DFT results

## tetragonal ordered Mg0.2Hg0.4Zn0.4Se (I-4m2)
r2SCAN results
lowest optical-branch frequency at the BZ center (negative for an imaginary mode): 20.84 cm^-1

## Sr4ZnTl (P4/mmm)
HSE06 results
computed band gap: 0.00 eV